DFT results

hafnium zirconium nitride HfZr2N3 [I4/mmm, tetragonal], Hf_{Zr} (q = 0), 30-site supercell, all Δμ = 0 relative to the elemental phases by SevenNet-l3i5 (machine-learned potential) -> formation energy -0.18 eV